| crystal | symmetry | system | functional | surface energy [J/m²] |
|---|---|---|---|---|
| Hf1 O4 Sn1(001) surface | P2$_{1}$/c, No. 14 | 10.8 Å thin film | GGA-PBE | 1.3 |